First-principles data

| Crystal | Space group | System | Functional | Remark | Result |
|---|---|---|---|---|---|
| tetragonal Cs2MnF5 | P4/mmm | (001) in-plane biaxial strain of +1.5% | PBEsol+DMFT | not the ground state | largest lasting moment of a d shell in the paramagnet 3.919 μB; largest instantaneous moment of a d shell 3.969 μB |
| tetragonal VAs | I41md | - | PBEsol+DMFT | - | largest lasting moment of a d shell in the paramagnet 0.164 μB; largest instantaneous moment of a d shell 1.899 μB; mass enhancement of the quasiparticles 1.268 |
| orthorhombic IrCo3Ni | Imm2 | - | PBEsol+DMFT | - | largest lasting moment of a d shell in the paramagnet 0.848 μB; largest instantaneous moment of a d shell 1.631 μB; mass enhancement of the quasiparticles 1.976 |
| tetragonal NbPbAs | P4/nmm | - | PBEsol+DMFT | - | largest lasting moment of a d shell in the paramagnet 0.153 μB; largest instantaneous moment of a d shell 1.766 μB; mass enhancement of the quasiparticles 1.115 |
| orthorhombic MoAl2SbO8 | Cmmm | - | PBEsol+DMFT | not the ground state | largest lasting moment of a d shell in the paramagnet 0.930 μB; largest instantaneous moment of a d shell 1.656 μB |
| orthorhombic MnGaAl3 | Imma | (001) in-plane biaxial strain of -0.75% | PBEsol+DMFT | - | largest lasting moment of a d shell in the paramagnet 0.543 μB; largest instantaneous moment of a d shell 1.962 μB; mass enhancement of the quasiparticles 1.482 |
| monoclinic MnPdO4 | C2/m | - | PBEsol+DMFT | - | largest lasting moment of a d shell in the paramagnet 2.949 μB; largest instantaneous moment of a d shell 3.149 μB |
| tetragonal Mn3Fe3PtCo | P4mm | - | PBEsol+DMFT | - | largest lasting moment of a d shell in the paramagnet 3.506 μB; largest instantaneous moment of a d shell 3.682 μB |
| tetragonal Ti5W4Al | P4/mmm | - | PBEsol+DMFT | - | largest lasting moment of a d shell in the paramagnet 0.147 μB; largest instantaneous moment of a d shell 1.618 μB; mass enhancement of the quasiparticles 1.076 |
| rhombohedral Hf3Co4Al | R-3m | - | PBEsol+DMFT | - | largest lasting moment of a d shell in the paramagnet 0.556 μB; largest instantaneous moment of a d shell 1.496 μB; mass enhancement of the quasiparticles 1.864 |
| tetragonal Mn8Cr | I4/mmm | - | PBEsol+DMFT | - | largest lasting moment of a d shell in the paramagnet 1.074 μB; largest instantaneous moment of a d shell 2.227 μB; mass enhancement of the quasiparticles 2.090 |
| trigonal Rb2LiCrI6 | P-3m1 | - | PBEsol+DMFT | - | largest lasting moment of a d shell in the paramagnet 3.332 μB; largest instantaneous moment of a d shell 3.517 μB |